Calculated properties

O vacancy with added H near the amorphous SiO₂/amorphous InGaZnO₄ interface, distance from interface 2 into the amorphous InGaZnO₄: 2.2 Å; r²SCAN (remark: one site in one model; the defect moves or rebonds away from this site; an unsure charge correction; a lower structure may be missing; the passivant doesn't stay bonded at the defect; includes a wider rearrangement of the stack; not checked against measurements); H dissociation energy to interstitial H 6.0 Å into a-InGaZnO₄, E_F at the VBM of a-InGaZnO₄ 0.65 eV; binding energy of H relative to interstitial H at 6.0 Å into the amorphous InGaZnO₄, positive for bound, E_F at the a-InGaZnO₄ CBM 0.65 eV